Simulation summary

Formula & Space group & Functional & Volume per atom [A^3/atom] \\
\hline
orthorhombic SrNi$_{2}$C$_{2}$ & Fddd, orthorhombic & PBE & 12.4 \\